Simulation summary

Calculations on [Ni(H₂O₂)(O₂)(H₂O)₄]⁺(aq) (octahedral, quartet, ligand bound by 1 O and 1 OH, protonated at O and coordinated O; ligand, in any protonation state: peroxide) with B3LYP-D4/C-PCM with no outer waters (remark: a ligand is largely a radical, so the oxidation state is only formal) yield a Ni–O(ligand) distance of 2.048 Å, a bond length from Ni to the ligand's OH of 2.119 Å, a shortest Ni–O(aqua) bond length of 2.079 Å and a maximum Ni–O distance to coordinated water of 2.099 Å.